Calculated properties

r²SCAN predicts that InGa₂Al₃N₆ (indium gallium aluminum nitride) [P3m1] has a static permittivity of 9.4.